Calculated properties

Within spin-polarised G0W0 from HSE06, BaNi4O8 [R-3m] is found to have an E(lowest unoccupied d) − E$_{CBM}$ (G₀W₀/HSE06) of 0.00 eV.

SrCrF$_{4}$ [No. 140] was studied in spin-polarised G0W0 from HSE06, where its E(lowest unoccupied d) − E$_{CBM}$ (G₀W₀/HSE06) equals 1.29 eV.